Calculated properties

## amorphous In-Zn oxide (In:Zn = 5:1), O atom (bonded to 3 In and 1 Zn; 3.00 Å from the defect) at interstitial H (charge -1; as H on metal; nearest metals In at 1.9 Å, In at 1.9 Å, Zn at 2.8 Å, Zn at 2.9 Å and In at 3.1 Å)
HSE06 on r²SCAN geometries results
remark: such values missed their lab check; a learned potential made the glass; usually not the lowest form at this charge; includes a lasting rearrangement of the glass
¹⁷O quadrupole coupling C_Q (eQV_zz/h): -1.76 MHz

## amorphous oxide with a metal composition of In:Ga:Zn = 2:2:1, O atom (bonded to 3 In and 1 Zn; 3.68 Å from the defect) at interstitial H (charge -1; as H on metal; nearest metals Ga at 1.7 Å, Zn at 1.7 Å, In at 3.0 Å, Ga at 3.0 Å and In at 3.2 Å)
HSE06 on r²SCAN geometries results
remark: such values missed their lab check; a learned potential made the glass; usually not the lowest form at this charge; includes a lasting rearrangement of the glass
¹⁷O quadrupole coupling C_Q (eQV_zz/h): -2.09 MHz